First-principles data

Co3FeMnNi3 (space group R-3m), +0.75% biaxial strain parallel to (0001) by DFT-PBEsol → magnetization M 1.4 μB per atom
Cs2F6MoNa (space group Fm-3m) by hybrid DFT (HSE06) → magnetization M 0.3 μB per atom
CuMn3Zn4 (space group Im-3m) by DFT-PBEsol → magnetization M 0.0 μB per atom
IrMoO4 (space group Cmmm) by rSCAN (remark: not the ground state) → magnetization M 0.2 μB per atom
CuRh (space group P-6m2), (0001) in-plane biaxial strain of +2%, no out-of-plane cell relaxation by revPBE → magnetization M 0.2 μB per atom
layered perovskite Sr2RuO4 (space group I4/mmm), +2% uniaxial strain along [100] by DFT-PBE → magnetization M 0.1 μB per atom
NbReS8Ti2 (space group P3m1), cell parameters taken from NbW2ReS8 by DFT (LDA) (remark: doubtful) → magnetization M 0.0 μB per atom
GdN2Y (space group P-6m2), at 15 GPa by HSEsol → magnetization M 1.8 μB per atom